Computed values

[HISS+SOC] Cd3ZnS2Te2 (R3m): m_e* = 0.16 m_e
[DFT-r2SCAN] Sc2CuAgO4 (C2/m), at 1.5 GPa: m_e* = 0.68 m_e
[rVV10] C10H4Cl5NO2S (P-1), -1% uniaxial strain along [001]: m_e* = 4.38 m_e
[r²SCAN+rVV10] C10H4Br2N4S4 (P21/c), at 3 GPa: m_e* = 1.52 m_e
[DFT (LDA)] SeO3 (Ama2): m_e* = 0.77 m_e
[DFT-PBEsol] KCsI2O6 (Pm), +1.5% biaxial strain in the (001) plane, other dimensions held: m_e* = 0.57 m_e
[MGGAC] AtIBr2 (Cmc21) (remark: doubtful): m_e* = 0.26 m_e
[HSE06+D3(BJ)] C21H12OTe2 (P2/c): m_e* = 2.05 m_e
[DFT (LDA)] CaRbH3 (Pm-3m), +0.8% biaxial strain in the (001) plane: m_e* = 0.49 m_e
[DFT-PBEsol] TiZrThO6 (Cm), -0.8% uniaxial strain along [100] (remark: doubtful): m_e* = 2.73 m_e
[DFT-PBEsol] SiO2 (P212121), -0.5% biaxial strain in the (001) plane: m_e* = 0.54 m_e [experimental value: SiO2 (amorphous): electron mass = 0.5 m_e (film, tunnelling effective mass, thermally grown thin oxide, Fowler-Nordheim tunnelling)]
[mBJ] TaYO4 (P-4m2) (remark: doubtful): m_e* = 0.97 m_e
[DFT-PBEsol] AlScCl6, two-dimensional structure, +3% biaxial strain in its plane: m_e* = 1.54 m_e
[DFT-PBEsol] PbCsBr3 (P4/mbm), +2.4% biaxial strain in the (001) plane (remark: doubtful: the result may have an error that comes from the set-up or the analysis): m_e* = 0.25 m_e
[DFT-PBEsol] CdPb2S2Se (Imm2), +2.25% shear strain between [001] and [100]: m_e* = 0.17 m_e
[DFT-r2SCAN] SnCa2Ba4GeTe8 (C2/m): m_e* = 0.42 m_e
[DFT-HSE06] Ag2SrS2 (C2/c): m_e* = 0.28 m_e
[DFT-HSE06] AlSiO3 (P-31m), +1% uniaxial strain along [1-100] (remark: doubtful): m_e* = 1.10 m_e
[r²SCAN+D4] C2H8N4O3 (P21/c), at 1.5 GPa (remark: doubtful): m_e* = 2.24 m_e
[r²SCAN+D3(BJ)] C6H4N2O4 (P21/c), at 3 GPa: m_e* = 2.21 m_e
[LDA+U] KTP-type TiRbPO5, at 2.5 GPa (remark: doubtful): m_e* = 2.16 m_e
[DFT-PBEsol] Sr2NaKCl6 (R3), +2.25% uniaxial strain along [11-20], other dimensions held: m_e* = 0.43 m_e
[rev-vdW-DF2] Bi2Na2O2SSe (P4mm): m_e* = 0.24 m_e
[DFT (LDA)] Li5PS4Cl2 (Amm2): m_e* = 1.23 m_e
[rVV10] C12H8O4S4 (C2221), -1.2% biaxial strain in the (001) plane: m_e* = 1.69 m_e
[HSE03] SnHg2GeP4 (I-4): m_e* = 0.04 m_e
[DFT (LDA)] Sr2MgTe3 (P-3m1): m_e* = 0.35 m_e
[DFT-r2SCAN] Y2ZnSiN4 (I-42m): m_e* = 0.28 m_e
[DFT-PBEsol] ScRbS2 (P63/mmc), on the lattice of CsScS2: m_e* = 0.68 m_e
[DFT-HSE06] MgTa2O6 (P42/mnm), -3% biaxial strain in the (001) plane: m_e* = 1.30 m_e
[WC] CrLiSe2 (R-3m) (remark: doubtful): m_e* = 0.78 m_e
[DFT-r2SCAN] Zr4Sr3BaO12 (P-42m): m_e* = 0.67 m_e